According to r2SCAN + spin-orbit coupling, p-type conduction in ZnSr2O3 [No. 62] has a thermopower S with 1e+18 carriers/cm³ at 600 K of 780 μV/K, a thermopower S with 1e+19 carriers/cm³ at 600 K of 582 μV/K, a thermopower S with 1e+20 carriers/cm³ at 600 K of 385 μV/K and a thermopower S with 1e+21 carriers/cm³ at 600 K of 198 μV/K.